Compound  Space group  System  Functional  Result
Ca3HgMo4O16  P-4, tetragonal  -  HSE06 hybrid DFT  theoretical E_gap with SO coupling 3.48 eV
Ca15Sn(CN2)16  R-3m  -  B3LYP  theoretical E_gap with SO coupling 4.27 eV; D_calc 2.35 g/cc
Cd7InP16  P1, triclinic  -  r²SCANh  theoretical E_gap with SO coupling 0.80 eV; formation energy with respect to competing phases 48 meV/atom
Cs16Ag7Bi8GaCl48  Fm-3m, cubic  -  HSEsol  theoretical E_gap with SO coupling 1.78 eV; D_calc 4.25 g/cc; formation energy with respect to competing phases 21 meV/atom
Ba7Hf4O13(O2)2  C2/c  gap: HSE06, wavelength: 589, thickness: 500  HSE06 (with r²SCAN's spin-orbit coupling added)  theoretical E_gap with SO coupling 4.78 eV; theoretical difference between the minimum direct and fundamental band gaps including spin–orbit coupling 0.34 eV
Mg5Zn21Ga2Se28  Cm, monoclinic  -  r²SCANh  theoretical E_gap with SO coupling 1.01 eV; D_calc 4.84 g/cc; formation energy with respect to competing phases 51 meV/atom
Cs8Sn7TeI8O48  C2, monoclinic  -  r2SCAN meta-GGA  theoretical E_gap with SO coupling 1.77 eV
La4Ga3IrO12  P21/c, monoclinic  -  HSE06 hybrid DFT  theoretical E_gap with SO coupling 3.73 eV
Sr15In2Sn15O32  Amm2  -  HSE06+D3  theoretical E_gap with SO coupling 0.56 eV; D_calc 5.08 g/cc; formation energy with respect to competing phases 239 meV/atom
Mg6Pd5HfBr36  P321, trigonal  -  HSE06 hybrid DFT  theoretical E_gap with SO coupling 1.90 eV
Ga32As8P23N  I222, orthorhombic  -  r²SCANh  theoretical E_gap with SO coupling 1.59 eV; D_calc 4.52 g/cc; formation energy with respect to competing phases 29 meV/atom
Cs3Y6Sb2AsTe6  P-31m, trigonal  -  HSE06 hybrid DFT  theoretical E_gap with SO coupling 0.55 eV